Simulation summary

Task: estimate the r2SCAN+rVV10 result for In3Se4 (space group C2/m).
Answer: per-atom electron population of the occupied In(5s) states 1.1, mean energy of the filled indium 5s states measured from the Fermi level -5.86 eV, per-atom electron population of the occupied In(5p) states 1.5, per-atom electron population of the occupied Se(4p) states 4.5 and mean energy of the filled selenium 4p states measured from the Fermi level -3.38 eV

Q: What does DFT-r2SCAN give for antiperovskite CInY3?
A: The per-atom electron population of the occupied Y(4d) states is 1.9, the per-atom electron population of the occupied In(5s) states is 1.2, the mean energy of the filled indium 5s states measured from the Fermi level is -5.30 eV, the per-atom electron population of the occupied In(5p) states is 2.7, the mean energy of the filled indium 5p states measured from the Fermi level is -1.16 eV and the per-atom electron population of the occupied C(2p) states is 3.4.

Task: estimate the DFT-r2SCAN result for CrNi9Sn2 (space group P4/mmm).
Answer: per-atom electron population of the occupied Sn(5p) states 3.0 and mean energy of the filled tin 5p states measured from the Fermi level -4.65 eV

Task: estimate the r2SCAN+rVV10 result for C12H14CaN4O8 (space group C2/c).
Answer: per-atom electron population of the occupied H(1s) states 0.6 and H 1s-band center vs. VBM (occupied states) -5.37 eV

Task: estimate the r2SCAN+rVV10 result for C15H12Ag2N4O6S (space group P-1).
Answer: per-atom electron population of the occupied Ag(4d) states 9.9, Ag 4d-band center vs. VBM (occupied states) -2.09 eV, per-atom electron population of the occupied C(2p) states 2.8, C 2p-band center vs. VBM (occupied states) -5.37 eV, per-atom electron population of the occupied O(2p) states 4.5 and O 2p-band center vs. VBM (occupied states) -3.78 eV

Task: estimate the DFT-r2SCAN result for Pd4Sn3Sr2 (space group Cmce).
Answer: per-atom electron population of the occupied Pd(4d) states 9.4, mean energy of the filled palladium 4d states measured from the Fermi level -3.09 eV, per-atom electron population of the occupied Sn(5s) states 1.5, mean energy of the filled tin 5s states measured from the Fermi level -7.51 eV, per-atom electron population of the occupied Sn(5p) states 3.0 and mean energy of the filled tin 5p states measured from the Fermi level -2.86 eV

Q: What does r2SCAN+rVV10 give for Ag3Se8Y3Zr (space group R-3m)?
A: The per-atom electron population of the occupied Ag(4d) states is 9.9, the Ag 4d-band center vs. VBM (occupied states) is -3.09 eV, the per-atom electron population of the occupied Y(4d) states is 1.8, the per-atom electron population of the occupied Zr(4d) states is 2.5, the per-atom electron population of the occupied Se(4p) states is 4.7 and the Se 4p-band center vs. VBM (occupied states) is -2.50 eV.

Task: estimate the r2SCAN+rVV10 result for As2Hg2KRb (space group P-3m1).
Answer: per-atom electron population of the occupied As(4s) states 1.8, mean energy of the filled arsenic 4s states measured from the Fermi level -10.56 eV, per-atom electron population of the occupied As(4p) states 4.4 and mean energy of the filled arsenic 4p states measured from the Fermi level -2.15 eV